DFT results

Crystal	System	Theory	Minimum bond length from adsorbed-species oxygen to surface molybdenum [Å]	Longest O-H bond length in the adsorbate [Å]
Br-precovered Mo(321) (7.2 Br per nm²) with adsorbed H2O	1.11 nm² cell	rev-vdW-DF2	2.31	0.99